[PBEsol] tetragonal gadolinium platinum silicide (GdPtSi) in I41md, (110) surface plane, 7.2 Å thick layer: magnetic moment per atom = 2.37 Bohr magnetons per atom